DFT results

Within r²SCAN+U, orthorhombic LaCrO3 is found to have a mean Bader charge (La) of 2.14 e, a mean Bader charge (Cr) of 1.86 e and a mean Bader charge (O) of -1.33 e.
Within DFT-r2SCAN, Mg3Pd4Al7 in #12 is found to have a mean Bader charge (Mg) of 1.60 e, a mean Bader charge (Pd) of -3.17 e and a mean Bader charge (Al) of 1.13 e.